First-principles data

Task: estimate the DFT (r2SCAN) result for the AlGaAs₂ (110)/W interface.
Answer: interface energy 1.89 J/m2

Q: What does r2SCAN+rVV10 give for monolayer BiOI/Al (110)?
A: The energy per unit area to separate the interface into unrelaxed slabs is 0.306 J/m2, the vertical separation d_z at the interface is 3.275 Å, the contact work function is 4.055 eV and the E_vac(with sheet) − E_vac(without sheet) is 0.141 eV.